Calculated properties

DFT (r2SCAN) predicts that Se substituting for Ge in Ge2N2O [Cm] (1 in 12) has a substitutional energy of 4.99 eV.
MACE-MPA-0 (machine-learned potential) predicts that Sb substituting for Se (next to 6 Pb) in Pb3Sn2S3Se2 [Cm] (1 in 6) has a substitutional energy of 1.56 eV.
DFT (PBEsol) predicts that Cd incorporated on the Ag sublattice in NaAgIn2Te4 [I-4, No. 82] (1 in 4) has a substitutional energy of 0.10 eV.
rVV10 gives Bi substituting for Sn (site 2 of 4) in Sn2S3Te [Pm] (1 in 8) a substitutional energy of 0.58 eV.